Zn$_2$SnSiBiAs$_3$ [P1] by r2SCAN meta-GGA -> ΔH$_f$ -0.14 eV atom⁻¹
CH$_2$N$_4$ [P1] by DFT-LDA -> average volume per atom 9.5 Å^3/atom